{"compound": "(2×1)-reconstructed Si(100) surface with each dimer capped by one OH and one H and all OH on the same side of the row", "system": "band of the Hf-O stretch of O bonded to Hf and Si (mixed with the motion of the slab's own bonds; Si-O stretch of O bonded to Hf and Si; one mode per cell) at the reacting site after the step O-H* + HfCl4 → O-HfCl3* + HCl, computational cell 1.2 nm² in area", "method": "r²SCAN+rVV10", "remark": "the product may have lower forms; less sure, as it couples to atoms that were held", "ω_harm [1/cm]": 480, "harmonic frequency with H replaced by D [1/cm]": 480}